[rev-vdW-DF2] Ni in place of one Rh atom 4.5 Å below the stepped Rh(211) surface (remark: this method missed its lab check on pure metals): substitution energy relative to bulk Rh and ferromagnetic bulk Ni = 0.22 eV
[B3LYP-D4/C-PCM] the fourth transition state in the aqueous cleavage of the Si-N bond of Si(NHSiH3)2F-NHSiH3 (a cluster model of silicon nitride) by water (helped by NH4⁺), 3 further explicit waters, etchant at 1 mol/L, associative path; at this point: Si-N breaks: d(Si–N) for the bond to the leaving group = 2.585 Å, modulus of the imaginary frequency ωi = 94 1/cm
[r2SCAN+rVV10] free-standing (101) slab of polar orthorhombic (Pca21) Hf0.5Zr0.5O2 with 8 cation layers, pristine surfaces, applied biaxial strain +3%, c-axis polarization, Hf and Zr occupying alternate cation planes (remark: not checked against measurements; it may have no barrier to the lower form; only metastable): mean nearest-neighbor cation–anion distance in cation layer 7 from the polarization's positive face = 2.093 Å, mean nearest-neighbor cation–anion distance in cation layer 8 from the polarization's positive face = 2.041 Å
[ωB97M-V//ωB97X-D3(BJ)] gas-phase abstraction Nb((CH3)3CN)(N(CH3)2)3 + H → Nb((CH3)3CN)(CH3NCH2)(N(CH3)2)2 + H2: Eckart tunnelling factor κ at 100 °C for the highest TS = 2.1, Eckart tunnelling factor κ at 200 °C for the highest TS = 1.6, Eckart tunnelling factor κ at 300 °C for the highest TS = 1.4, Eckart tunnelling factor κ at 400 °C for the highest TS = 1.3
[RPBE on rescaled r2SCAN geometries] TiN in Fm-3m, cubic, hydrogen interstitial defect, additional low-lying site, H in 1-fold N coordination, offset by 1.00 Å from the nearest unrelaxed N position (remark: not checked against measurements): relative energy E_rel with respect to the site most favoured by r2SCAN (H with 4 Ti and 4 N neighbours, no zero-point correction) = 0.03 eV
[DFT (PBEsol)] anatase-type TiO2 containing 2 interstitial H and 1 Ti-site Pb for every 8 formula units, most stable arrangement identified, P2 cell fully relaxed at 0 GPa, ideal anatase axis convention with a ≤ b (remark: the same calculation in r2SCAN+rVV10 missed its lab check): wavenumber of the soft transverse optical phonon polarised along a = 235 1/cm, soft phonon frequency for polarization along b = 235 1/cm, soft-mode frequency (E ∥ c) = 250 1/cm, soft-mode fraction of the ionic dielectric constant along a = 0.12, soft-mode fraction of the ionic dielectric constant along b = 0.12, soft-mode fraction of the ionic dielectric constant along c = 0.20
[harmonic transition-state theory on RPBE//rev-vdW-DF2] reaction NiCp(NO)* → Ni(cyclo[CCHCHCHCH])(NO)* + H* on Ni/Si-terminated NiSi(111): lg(k_fwd/s⁻¹) at 200 °C = -5.8, lg(k_fwd/s⁻¹) at 300 °C = -2.5, lg(k_fwd/s⁻¹) at 400 °C = -0.2, log10 kb (s⁻¹ per site, unit coverages) at 300 °C = -1.7, log10 of the reactive sticking probability at 300 °C = -8.8
[harmonic transition-state theory on optB88-vdW//rev-vdW-DF2] surface reaction BHCl_ads → BCl_ads + H_ads on single-crystal Ru(0001) (remark: the same calculation in rev-vdW-DF2 missed its lab check on barriers): log10 kb (s⁻¹ per site, unit coverages) at 300 °C = 10.0
[hybrid DFT (HSE06)] N_O in a-Ga2O3, at the position of a host O atom formerly bound to Ga (1.90 Å), Ga (1.90 Å) and Ga (1.98 Å) (remark: a learned potential made the glass; not checked against measurements, and a related check on crystals missed; the RPA puts such levels lower in energy; one site in one model): (+1/−1) defect level below the bottom of the conduction band = 1.96 eV
[transition-state theory on optB88-vdW//r2SCAN+rVV10] clean (110) facet of Mo, reaction Mo(NMe2)4 → Mo(NMe2)3* + NMe2* (Mo(NMe2)4 = tetrakis(dimethylamido)molybdenum) at a full inhibitor layer of butanethiol (bound by BuSH → C4H9S* + ½ H2; 5.9 per nm²), 1.54 nm² supercell, gas pressure 10 Pa (remark: not checked against measurements; a surface atom is drawn up, over an unknown barrier; from a constrained structure, not a true saddle; the final products' energy is unknown; with estimated vibrations): log10(net TOF / s⁻¹) at 150 °C, without competing reactions = -86.3, log10(net TOF / s⁻¹) at 250 °C, without competing reactions = -70.8, log10(net TOF / s⁻¹) at 350 °C, without competing reactions = -60.3
[hybrid DFT (HSE06)] monoclinic Hf0.5Zr0.5O2 (P21/c) alloyed with Ga and Ta at 3.12% and 3.12% of the metal sites, respectively, fully relaxed Hf15Zr15GaTaO64 supercell, one special quasi-random structure: mean static k value at fixed strain = 18.5, smallest principal component of the clamped static dielectric tensor = 15.7, ε2^S (static, ε1^S ≤ ε2^S ≤ ε3^S, principal values) = 19.1, highest principal component of the static clamped-strain permittivity = 20.8
[a collision-limit estimate on ωB97M-V//PBE0-D3(BJ)] the gas-phase reaction Ta(SiMe3)Cl4 → TaCl4 + SiMe3 (remark: not checked against measurements): log10(k∞,max/s⁻¹) at 200 °C = -2.6, log10(k∞,max/s⁻¹) at 300 °C = 1.2, log10(k∞,max/s⁻¹) at 400 °C = 3.8
[transition-state theory on ωB97M-V//r2SCAN+rVV10] amorphous HfO2 with 6.7 OH per nm², reaction [C5H13O2Si]* + HfCp(NMe2)3 → NMe2* + [C5H13O2Si]Hf(C5H5)(NMe2)2* (HfCp(NMe2)3 = (cyclopentadienyl)tris(dimethylamido)hafnium) at a full inhibitor layer of trimethoxy(propyl)silane (bound by Si(nPr)(OMe)3 + H* → SiC5H13O2* + CH4O; 2.5 per nm²), 1.19 nm² cell, gas at 10 Pa (remark: not checked against measurements; from a constrained structure, not a true saddle; one patch of a glass that a learned potential made; with estimated vibrations): Arrhenius activation energy of the reaction from the adsorbed state at 250 °C = 2.74 eV, log10 of the forward rate constant from the adsorbed state (s⁻¹) at 250 °C = -18.3, log10 of the reaction probability per impingement at T = 250 °C = -30.6
[ωB97X-D3(BJ)] gaseous AlMe2I⁺, doublet, cation of: iododimethylaluminium: vibrational zero-point energy = 1.966 eV
[RPBE//rev-vdW-DF2] CH3NC(CH3)NCH2 adsorbed on Ni-terminated δ-Ni2Si(100) (axes b < a < c) (remark: the same calculation in rev-vdW-DF2 missed its lab check on binding energies): ΔG of adsorption at 200 °C and a pressure of 10 Pa, harmonic adsorbate model = 0.00 eV, ΔG of adsorption at 300 °C and a pressure of 10 Pa, harmonic adsorbate model = 0.30 eV, ΔG of adsorption at 400 °C and a pressure of 10 Pa, harmonic adsorbate model = 0.59 eV
[PBEsol with a finer k-mesh on r2SCAN+rVV10 geometries] MoN(0001)/w-Ga0.67Sc0.33N(0001)/MoN(0001) junction in short circuit with Mo termination of both electrodes, 8 cation planes thick, ordered alloy with zigzag chains of the rarer cation, NiAs-type MoN strained to fit the film, single domain (remark: the same calculation in HSE06 missed its lab check; an interface reacted): electron barrier height for polarization directed away from the interface = 0.92 eV, electron injection barrier at the electrode to which the polarization points = 0.91 eV, hole Schottky barrier height with polarization pointing away from the interface = 2.09 eV, depth of the valence-band maximum below the electrode Fermi level (P toward the interface) = 2.10 eV